## Rh (isolated adatom) on HfO2 (monoclinic, bare (-111) face), non-reacted adsorption configuration
rev-vdW-DF2 results
remark: the same calculation in r2SCAN+rVV10 missed its lab check; rests on an intact structure that is metastable against reacting with the surface
binding energy against the free atom (positive if bound): 2.88 eV

## a Si dangling bond (backed by two Si and one O) near the interface of SiO2 on Si(001), 1.3 Å into the Si from interface 1
hybrid DFT (HSE06) results
remark: one site in one model; one charge is only metastable; this method failed its lab check
transition level above valence band of Si (0/-1): 1.22 eV

## zinc-blende gallium monoarsenide, Be-on-Ga substitution, charge state -1, free-carrier scattering neglected
PBEsol (partly with r²SCAN force constants) + T-matrix and Boltzmann transport results
remark: the same calculation in r2SCAN missed its lab check on dopants that give free carriers; the defect's scattering is probably a little low
lattice thermal conductivity at 300 K (1e17 defects/cm³): 35.9 W/(m K)
lattice thermal conductivity at 300 K (1e18 defects/cm³): 35.8 W/(m K)
lattice thermal conductivity at 300 K (1e19 defects/cm³): 34.8 W/(m K)
lattice thermal conductivity at 300 K (1e20 defects/cm³): 29.0 W/(m K)
lattice thermal conductivity at 300 K (1e21 defects/cm³): 15.6 W/(m K)

## gas-phase reaction Si(OiPr)4 → Si(OH)(OiPr)3 + propene
PBE0-D3(BJ) results
remark: not checked against measurements
activation enthalpy at 298 K (one step): 244.3 kJ/mol
activation entropy at 298 K and 1 bar (one step): 21 J/(mol K)

## low-density a-InGaZnO4 (ρ = 4.75 g/cm³), O atom (neighbours Ga at 1.92 Å (which has 3 O), Zn at 2.03 Å (4 O), In at 2.23 Å (5 O), In at 2.33 Å (5 O); 2.68 Å from the defect) at interstitial H (charge -1; as H on metal; nearest metals Ga at 1.6 Å, In at 2.2 Å, Zn at 3.5 Å, Zn at 3.8 Å and In at 4.0 Å)
LAK ΔSCF on r²SCAN geometries results
remark: not checked against measurements; a learned potential made the glass; usually not the lowest form at this charge; without the cell's charged background, about 0.2 eV higher per unit of positive charge
core-level O 1s binding-energy shift (relative to its element's mean in the defect-free film): -0.03 eV

## monoclinic ZrO2 (P21/c), C on O's site next to N on O's site, in its lowest form at each charge
DFT (r2SCAN) results
remark: not checked against measurements
relaxation volume (charge +3, Fermi level at the valence band top): 3.0 Å³
relaxation volume (charge +3, Fermi level at the conduction band bottom): 3.3 Å³
slope of the formation energy with tensile biaxial strain in the (001) plane (charge +3, Fermi level at the valence band top): -63 meV/%
slope of the formation energy with tensile strain under uniaxial stress along [100] (charge +3, Fermi level at the valence band top): 47 meV/%

## orthorhombic Si2N2O (disilicon dinitride oxide) (Cmc2_1, no. 36), P-H pair (P_{Si}–H_{i}), charge -2, atom: P with 2 N at 1.78 to 1.82 Å and 1 Si at 2.28 Å, part of the defect
HSE06 ΔSCF on r²SCAN geometries results
remark: such values missed their lab check, which had only other elements
core-level P 2p binding-energy shift (relative to P on Si's site at charge +1): -7.37 eV

## tetragonal TaP (tantalum monophosphide) (I4_1md, no. 109), free-standing 1.16 nm thick (100) film, thickness of 7 atomic planes
DFT (r2SCAN) results
remark: this method missed its lab check on elements' work functions; magnetic here, unlike the bulk, perhaps spuriously
work function: 4.78 eV